compound & space group & case & method & electron work function [eV] \\
\hline
ordered TaRu2Sn0.5Ge0.5(10-13) surface & P-3m1, trigonal & - & r²SCAN & 4.52 \\
Ac3Cu4Si4 (actinium copper silicide) & P-4m2, tetragonal & (1 1 3) face & r²SCAN & 3.26 \\
intermetallic Ti6Ru7Al(3-2-12) surface & R-3, rhombohedral & - & r²SCAN & 4.57 \\
titanium(IV) nitride(0 1 0) surface & Cmmm, orthorhombic & - & r²SCAN & 5.25 \\
Nd5NSe4 & C2/m & (201) surface & r²SCAN & 2.51 \\
CrB-type zirconium cobalt(0 1 0) surface & - & - & r²SCAN+rVV10 & 3.84 \\
intermetallic ZrMnFe(1 2 1) surface & Imma, orthorhombic & - & r²SCAN & 3.82 \\
intermetallic Ni13Pd2(0 0 1) surface & P-1, triclinic & - & r²SCAN & 4.56 \\
NaCd3O4 (sodium cadmium oxide) & Cmmm, orthorhombic & (2 0 1) face & r²SCAN & 5.10 \\
Heusler Ni2MnSn(1 1 0) surface & - & - & r²SCAN & 4.49 \\
intermetallic MgCu3(0001) surface & R-3m, rhombohedral & - & r²SCAN & 3.65 \\
Sr4ON(1 1 1) surface & P2/m, monoclinic & - & r²SCAN & 2.31 \\